First-principles data

ωB97X-D3(BJ) gives gaseous GeF4(NCMe)⁺ (doublet, in loosely held pieces, cation of: (acetonitrile)tetrafluorogermanium) a minimum internuclear distance r_min(Ge–F) of 1.678 Å and a Ge–N separation of 1.904 Å.
ωB97X-D3(BJ) predicts that gaseous GeF4(NHMe2) (name: (dimethylamine)tetrafluorogermanium) has a center-to-ligand d_min(Ge–F) of 1.730 Å, a longest Ge(center)–F(ligand) distance of 1.738 Å, a Ge–N separation of 2.094 Å, a narrowest F–Ge–F angle of 95 degrees, a largest F–Ge–F bond angle of 121 degrees and a min ∠F-Ge-N of 84 degrees.
ωB97X-D3(BJ) gives gaseous GeF4(SMe2) (name: (dimethyl sulfide)tetrafluorogermanium) a center-to-ligand d_min(Ge–F) of 1.724 Å, a longest Ge(center)–F(ligand) distance of 1.732 Å, a Ge–S separation of 2.496 Å, a narrowest F–Ge–F angle of 97 degrees, a largest F–Ge–F bond angle of 123 degrees and a min ∠F-Ge-S of 81 degrees.
ωB97X-D3(BJ) predicts that gaseous GeF4(NH3)⁻ (doublet, in loosely held pieces, anion of: amminetetrafluorogermanium) has a minimum internuclear distance r_min(Ge–F) of 1.773 Å and a Ge–N separation of 3.757 Å.